Computed values

r2SCAN ΔSCF run on monoclinic hafnium dioxide (P21/c), Ca_Hf–Ti_Hf center, charge -2, atom: Ti with 7 O at 1.78 to 2.56 Å, part of the defect (remark: such values missed their lab check, which had only other elements) finished: Ti 2p core-level binding energy shift relative to substitutional Ti on the Hf site in charge state 0 = -0.58 eV, initial-state component of the Ti 2p XPS chemical shift, referenced to titanium substituting for hafnium in the 0 charge state = -0.77 eV, final-state relaxation contribution to the Ti 2p BE shift (reference: Ti on the Hf sublattice at charge 0) = 0.19 eV